RPBE on rescaled r2SCAN geometries run on Ir [Fm-3m, No. 225], cleavage through a sheet of Pd on Ir sites in the (111) plane, Pd areal density 3.91 nm⁻², i.e. 1 per 4 in-plane primitive cells, uncharged cell, interlayer spacing 2.22 Å at the cut (remark: the same calculation in r2SCAN missed its lab check) finished: segregation energy per Pd atom from the bulk to the relaxed fracture surface (negative for an embrittler) = -0.54 eV, relative change in relaxed work of separation with respect to the pure crystal = -8.0 %